With GGA-PBEsol, we obtain for orthorhombic scandium aluminum nitride (Sc3Al2N5) (space group Immm, No. 71) an enthalpy of formation of -1.71 eV per atom. With GGA-PBEsol, we obtain for a neutral N monovacancy (site 4 of 5) in hexagonal scandium aluminum nitride (Sc5Al3N8) (space group P-6m2, No. 187) (48-atom supercell, elemental reference states) a formation energy of 3.58 eV. With MACE-MPA-0+D3(BJ) (machine-learned potential), we obtain for Ca2TiSnO6 (space group P4/mmm) a Voigt–Reuss–Hill shear modulus of 96.94 GPa, a modulus of elasticity (Hill average) of 246.1 GPa, a C11 of 304.1 GPa, a C12 of 134.4 GPa, a C13 of 98.12 GPa and a C33 of 329.3 GPa. Calculations on orthorhombic TiGeO4 (space group Cmmm, No. 65) with rigid-ion Morse (force field) yield an atomic volume of 9.9 Å³ per atom. With revPBE+D3(BJ), we obtain for a sheet of BiSb3Se3Te3 (space group Pm) (3 layers) (remark: doubtful) a VBM depth below vacuum of 4.29 eV. Calculations on a sheet of Ge2TeSe with GGA-PBEsol yield a ΔE_mix vs. isostructural 2D GeSe and 2D GeTe of 11.63 meV/atom. With GGA-PBE, we obtain for a thin film exposing the (110) face of Fe (iron) (thickness of about 8 Å, with substitution of the outermost Fe by Ru) a mean nearest-neighbor separation of 2.452 Å, a thickness between the outermost atoms of 6.322 Å and a dNN between a substituted site and the rest of the film of 2.564 Å. Calculations on the (10-10) face of hexagonal SnSiGe2 (space group P63mc, No. 186) (H-terminated 10.7 Å slab) with BLYP yield a CBM depth below vacuum of 3.63 eV. Calculations on an isolated sheet of monoclinic W2MoS5Se (space group Cm, No. 8) (layer count 1) with DFT-LDA (remark: doubtful) yield a VBM depth below vacuum of 6.03 eV. With PBEsol+D3, we obtain for the (010) face of monoclinic sodium zinc tin oxide (Na2ZnSnO4) (space group C2/m, No. 12) (t_film = 4.7 Å) a CBM depth below vacuum of 3.73 eV. With rev-vdW-DF2, we obtain for an isolated sheet of tetragonal copper tin oxide (CuSnO2) (space group P4mm, No. 99) (3L) (remark: doubtful) an electron work function of 5.40 eV. With GGA-PBEsol, we obtain for monoclinic Ga4AlAs3PSb (space group Cm, No. 8) an atomic volume of 23.3 Å³ per atom. Calculations on orthorhombic Ag-Ga compound AgGa4 (space group Ccce, No. 68) with PET-OMat-S (machine-learned potential) yield an atomic volume of 19.4 Å³ per atom. With GGA-PBE, we obtain for the (100) face of monoclinic calcium manganese sulfide (CaMn5S6) (space group C2/m, No. 12) (t_film = 5.5 Å) (remark: not the ground state) a density of states within about 0.2 eV of the Fermi energy of 0.447 states/eV per atom, a spin polarisation near the Fermi level of -22.93 % and a max. atomic spin moment ms of 3.722 Bohr magnetons. Calculations on a thin film exposing the (101) face of Bi2O2Te (bismuth oxytelluride) (film thickness ~8 Å, plane indexed on the ordered lattice, As replacing the outermost Bi atoms) with r2SCAN+D3(BJ) yield a CBM depth below vacuum of 4.59 eV. With r2SCAN meta-GGA, we obtain for a neutral Y vacancy in YIr2Si2 (space group I4/mmm) (25-atom cell) a mean outward NN displacement Δr around the defect of -0.002 Å and a greatest distance moved by any host atom of 0.046 Å.